With r2SCAN+rVV10, we obtain for ordered WSe₀.₂₅Te₁.₇₅ (Cm) an avg. NN distance at the W site (6 neighbors) of 2.699 Å.